Simulation summary

Task: estimate the DFT-r2SCAN result for GaIn5P3Sb3 in Pmm2.
Answer: mass density 5.226 g/cm3, average nearest-neighbor distance 2.592 Å, unit cell dimension a 4.347 Å, unit-cell parameter b 13.09 Å, c lattice constant 6.152 Å and average distance d_avg from In to the 4 nearest atoms 2.676 Å

Task: estimate the DFT-r2SCAN result for the point defect P_Se (site 3 of 4) in a sheet of PtSe4V (doped with 6.25% phosphorus).
Answer: vertical distance between the top and bottom atoms 3.404 Å, mean dopant–neighbour distance over the 3 closest atoms 2.355 Å and change in the in-plane area per atom -0.518 %

Task: estimate the HSE06+D3(BJ) result for the neutral point defect V_S in Ga4SSe3 in No. 31 (calculated in a cell of 32 atoms).
Answer: calculated maximum bandgap in the neighbourhood of the Fermi energy 0.827 eV and calculated energy separation between the highest filled and lowest empty states 0.827 eV

Task: estimate the DFT-PBEsol result for Cl6CsLiSn in No. 149.
Answer: bulk modulus B0 14 GPa

Task: estimate the DFT-PBEsol result for the point defect Hg_In (site 1 of 4) in Al3As6In4P in No. 160 (site fraction 1/12) (remark: doubtful: it relaxed to a cell whose proportions differ from the given one's by over 8%).
Answer: substitutional energy 1.10 eV

Q: What does DFT-HSE06 give for a neutral Sr-on-Pt antisite (4-fold site) in Sr2Pt3AuAs4 in P-4m2 (40-atom cell, from the pure elements) (remark: doubtful: it includes the strain energy of another functional's geometry)?
A: The defect formation energy is -0.18 eV.

Q: What does DFT-r2SCAN give for the (010) surface of Pb2S3Sn in No. 59 (18.6 Å thick layer)?
A: The surface energy per unit area is 0.28 J/m^2.

Q: What does DFT-HSE06 give for the (110) surface of AlIrPdZr in No. 216 (9.0 Å thick layer)?
A: The N(E) within ~0.2 eV of EF is 0.458 states/eV per atom.

Q: What does DFT (LDA) give for the (010) surface of HfNi2Ti in No. 11 (4.0 Å thick layer)?
A: The work function φ is 4.41 eV.

Task: estimate the PET-OMat-S (machine-learned potential) result for Co4FePd3Pt2 in No. 47.
Answer: bulk modulus B0 138 GPa

Q: What does DFT-HSE06 give for a two-dimensional crystal of Ga2STe?
A: The calculated maximum bandgap in the neighbourhood of the Fermi energy is 2.113 eV and the calculated energy separation between the highest filled and lowest empty states is 2.113 eV.

Q: What does DFT (LDA) give for the (001) surface of NbNi2 in No. 139 (15.6 Å thick layer) (remark: doubtful: the average over energy may be far from the value at the Fermi level itself, and can even change the other way)?
A: The N(E) within ~0.2 eV of EF is 0.795 states/eV per atom.

Q: What does r2SCAN+rVV10 give for the neutral point defect V_Ti (site 5 of 5) in C6NNb2Ti5 in No. 1 (calculated in a cell of 28 atoms)?
A: The N(E) within ~0.4 eV of EF is 0.224 states/eV per atom.

Q: What does DFT-PBEsol give for the point defect S_N (site 3 of 6) in Hf2N3Zr2 in No. 8 (site fraction 1/18)?
A: The mean dopant–neighbour distance over the 6 closest atoms is 2.464 Å and the per-atom volume change ΔV/V0 is 2.111 %.

Q: What does GFN1-xTB (tight binding) give for Al3AsBP3 in No. 8?
A: The average volume per atom is 19.0 A^3/atom.

Q: What does optPBE-vdW give for Co2SiZn in No. 123?
A: The calculated E_gap is 0.00 eV.